Computed values

rev-vdW-DF2//r2SCAN+rVV10 predicts that the reaction Ru(tmm)(CO)3 → Ru(tmm)(CO)2* + CO* (Ru(tmm)(CO)3 = tricarbonyl(trimethylenemethane)ruthenium) at a full inhibitor layer of phenylphosphonic acid (bound by PhPO3H2 → PC6H6O3* + ½ H2; 4.5 per nm²), less one molecule per cell, on bare TiN(100) surface (1.78 nm² surface unit cell) (remark: not checked against measurements; a higher saddle may lie on the way; from a constrained structure, not a true saddle) has a transition-state energy relative to the separated reactants of 2.43 eV, an E$_{a}$ from the adsorbed state of 2.91 eV and a shift of the transition-state energy by the inhibitor, inhibited less uninhibited surface, each at its best site of 2.73 eV.
rev-vdW-DF2//r2SCAN+rVV10 gives the reaction [C6H5N]H* + MoO2(acac)2 → [C6H5N]MoO2(acac)* + Hacac (MoO2(acac)2 = bis(acetylacetonato)dioxomolybdenum) at a full inhibitor layer of aniline (bound by aniline + OH* → C6H6N* + H2O; 4.5 per nm²), less one molecule per cell, on a-Al$_{2}$O$_{3}$ (7.2 OH/nm²) (1.11 nm² surface unit cell) (remark: not checked against measurements; one patch of a glass that a learned potential made; the slab has a lower form) a transition-state energy relative to the separated reactants of 0.98 eV, a reaction energy from the separated reactants to the adsorbed products of -0.34 eV and an overall energy change of reaction from isolated reactants to isolated products of 0.13 eV.
r2SCAN+rVV10 gives the reaction O-H* + MoCl5 → O-MoCl4* + HCl on hydroxylated (0001) surface of wurtzite ZnO with 5.6 bridging OH groups per nm² (1.08 nm² surface unit cell) (remark: this method missed its lab check on barriers; a higher saddle may lie on the way; the polar slab has an unscreened field; the saddle may be that of another motion) a transition-state energy relative to the separated reactants of -3.16 eV.
rev-vdW-DF2//r2SCAN+rVV10 gives the reaction O-H* + HfCp(OMe)3 → O-Hf(OMe)3* + CpH (HfCp(OMe)3 = (cyclopentadienyl)trimethoxohafnium) at a full inhibitor layer of aniline (bound by aniline + OH* → C6H6N* + H2O; 4.2 per nm²) on a-HfO$_{2}$ (6.7 OH/nm²) (1.19 nm² surface unit cell) (remark: not checked against measurements; from a constrained structure, not a true saddle; one patch of a glass that a learned potential made) a transition-state energy relative to the separated reactants of 3.13 eV, an E$_{a}$ from the adsorbed state of 3.71 eV and a shift of the transition-state energy by the inhibitor, inhibited less uninhibited surface, each at its best site of 4.41 eV.
r2SCAN+rVV10 predicts that the reaction [C6H6N]* + Si(NCO)4 → NCO* + [C6H6N]Si(NCO)3 at a full inhibitor layer of aniline (bound by aniline → C6H6N* + ½ H2; 5.4 per nm²) on pristine Cu(111) (1.48 nm² surface unit cell) (remark: not checked against measurements; a higher saddle may lie on the way; a surface atom is drawn up, over an unknown barrier; an unconfirmed saddle) has a transition-state energy relative to the separated reactants of 1.75 eV and an E$_{a}$ from the adsorbed state of 2.20 eV.
r2SCAN+rVV10 predicts that the reaction C7H18NSi* + H2 → SiMe3(NEt2) + H* at a full inhibitor layer of (diethylamino)trimethylsilane (bound by SiMe3(NEt2) → SiC7H18N* + ½ H2; 1.9 per nm²) on pristine Ru(0001) (1.57 nm² surface unit cell) (remark: this method missed its lab check on layers' densities and losses; the saddle covers only part of the step) has a transition-state energy relative to the separated reactants of -0.06 eV and a highest energy barrier from a minimum lying on the path itself of 0.88 eV.
r2SCAN+rVV10 gives the reaction O-[C3H9Si]* + Al(iBu)3 → O-Al(iBu)2* + [C3H9Si]iBu (Al(iBu)3 = triisobutylaluminium) at a full inhibitor layer of (dimethylamino)trimethylsilane (bound by SiMe3(NMe2) + H* → SiC3H9* + C2H7N; 2.8 per nm²) on a-SiO$_{2}$ (4.1 OH/nm²) (1.45 nm² surface unit cell) (remark: not checked against measurements; from a constrained structure, not a true saddle; one patch of a glass that a learned potential made; the slab has a lower form) a transition-state energy relative to the separated reactants of 1.56 eV and an E$_{a}$ from the adsorbed state of 2.27 eV.
r2SCAN+rVV10 gives the reaction Cl* + HfCp(NMe2)3 → NMe2* + Hf(C5H5)Cl(NMe2)2 (HfCp(NMe2)3 = (cyclopentadienyl)tris(dimethylamido)hafnium) on Si(100)-(2×1), with one Cl on each dimer atom (1.18 nm² cell) (remark: this method missed its lab check on barriers; a lower path may exist) a transition-state energy relative to the separated reactants of 0.67 eV.
r2SCAN+rVV10 predicts that the reaction Mo(CO)6 → MoC6O6(NH2)* (in which the surface's Si-N bond parts, with what it took from the surface in brackets) at a full inhibitor layer of octylphosphonic acid (bound by OctPO3H2 + NH2* → PC8H18O3* + NH3; 4.3 per nm²) on amorphous Si$_{3}$N$_{4}$ with surface densities of 4.3 NH$_{2}$ and 4.3 NH per nm² (1.16 nm² surface unit cell) (remark: not checked against measurements; from a constrained structure, not a true saddle; its edge-sharing tetrahedra may be unusually reactive; one patch of a glass that a learned potential made; other bonds change too; the slab has a lower form) has a transition-state energy relative to the separated reactants of 7.52 eV, an E$_{a}$ from the adsorbed state of 8.01 eV and a shift of the transition-state energy by the inhibitor, inhibited less uninhibited surface, each at its best site of 6.53 eV.
r2SCAN+rVV10 predicts that the reaction [C4H9S]* + MoO2(acac)2 → acac* + [C4H9S]MoO2(acac) (MoO2(acac)2 = bis(acetylacetonato)dioxomolybdenum) at a full inhibitor layer of butanethiol (bound by BuSH → C4H9S* + ½ H2; 6.1 per nm²) on pristine W(110) (1.48 nm² surface unit cell) (remark: not checked against measurements; from a constrained structure, not a true saddle; its electronic state is in doubt) has a transition-state energy relative to the separated reactants of 6.77 eV and an E$_{a}$ from the adsorbed state of 7.47 eV.
rev-vdW-DF2//r2SCAN+rVV10 gives the reaction MoO2Cl2 → MoO2Cl* + Cl* at a full inhibitor layer of acetic acid (bound by AcOH → C2H3O2* + ½ H2; 7.2 per nm²), less one molecule per cell, on bare Pt(111) (1.67 nm² cell) (remark: not checked against measurements; an inhibitor lifts off the surface, over an unknown barrier; includes a rearrangement of the surface; the inhibitors move aside, over an unknown barrier; the top may be a constrained point on the way into the layer) a transition-state energy relative to the separated reactants of -0.27 eV and a shift of the transition-state energy by the inhibitor, inhibited less uninhibited surface, each at its best site of 0.82 eV.
optB88-vdW//r2SCAN+rVV10 predicts that the reaction O-H* + HfCp(NMe2)3 → O-Hf(NMe2)3* + CpH (HfCp(NMe2)3 = (cyclopentadienyl)tris(dimethylamido)hafnium) on OH-terminated wz-CoO(0001), 5.7 bridge-bonded OH per nm², a model for cobalt's native oxide (1.40 nm² surface unit cell) (remark: r2SCAN+rVV10 missed its lab check on barriers; a higher saddle may lie on the way; a lower path may exist; this method nearly closes the oxide's gap) has a transition-state energy relative to the separated reactants of -0.86 eV.
optB88-vdW//r2SCAN+rVV10 predicts that the reaction MoO2Cl2 → MoO2Cl* + Cl* at a full inhibitor layer of aniline (bound by aniline → C6H6N* + ½ H2; 3.9 per nm²) on bare TaN(100), cubic phase, distorted (1.54 nm² surface unit cell) (remark: not checked against measurements; a surface atom is drawn up, over an unknown barrier; from a constrained structure, not a true saddle; its electronic state is in doubt; the ideal slab's distortion is peculiar to this cell; the top may be a constrained point on the way into the layer) has a transition-state energy relative to the separated reactants of -0.57 eV and a shift of the transition-state energy by the inhibitor, inhibited less uninhibited surface, each at its best site of 4.51 eV.
ωB97M-V//r2SCAN+rVV10 predicts that the reaction O-H* + Zr(NMe2)4 → O-Zr(NMe2)3* + HNMe2 (Zr(NMe2)4 = tetrakis(dimethylamido)zirconium) at a full inhibitor layer of butanethiol (bound by BuSH + OH* → C4H9S* + H2O; 3.0 per nm²), less one molecule per cell, on hydroxylated ($\bar{1}$11) surface of monoclinic ZrO$_{2}$, with 4.5 bridging OH groups per nm² (1.33 nm² surface unit cell) (remark: not checked against measurements; an unconfirmed saddle; other bonds change too) has a transition-state energy relative to the separated reactants of -1.39 eV, an E$_{a}$ from the adsorbed state of 0.46 eV and a shift of the transition-state energy by the inhibitor, inhibited less uninhibited surface, each at its best site of 1.31 eV.
ωB97M-V//r2SCAN+rVV10 gives the reaction O-H* + HfCp(NMe2)3 → O-Hf(NMe2)3* + CpH (HfCp(NMe2)3 = (cyclopentadienyl)tris(dimethylamido)hafnium) on hydroxylated hexagonal La2O3(0001), with 10.0 OH per nm² (1.20 nm² cell) (remark: r2SCAN+rVV10 missed its lab check on barriers; a lower path may exist; other bonds change too; the slab has a lower form; the surface has many forms, and lower ones may exist) a transition-state energy relative to the separated reactants of -0.72 eV.
optB88-vdW//r2SCAN+rVV10 gives the reaction Ru(EtCp)2 → C14H17Ru* + H* (by C-H scission; Ru(EtCp)2 = bis(ethylcyclopentadienyl)ruthenium) at a full inhibitor layer of butanethiol (bound by BuSH → C4H9S* + H*; 2.5 per nm²) on bare TiC(100) surface (1.21 nm² surface unit cell) (remark: not checked against measurements; an unconfirmed saddle) a transition-state energy relative to the separated reactants of 1.22 eV, an E$_{a}$ from the adsorbed state of 2.50 eV and a shift of the transition-state energy by the inhibitor, inhibited less uninhibited surface, each at its best site of 0.57 eV.
rev-vdW-DF2//r2SCAN+rVV10 gives the reaction Hf(OtBu)4 → Hf(OtBu)3* + OtBu* (with one of the surface's OH pulled off it and onto the Hf in the product's settled form; Hf(OtBu)4 = tetrakis(tert-butoxo)hafnium) on a-InGaZnO$_{4}$ (6.9 OH/nm²) (2.33 nm² surface unit cell) (remark: r2SCAN+rVV10 missed its lab check on barriers; a lower path may exist; one patch of a glass that a learned potential made; the slab has a lower form) a transition-state energy relative to the separated reactants of -0.85 eV.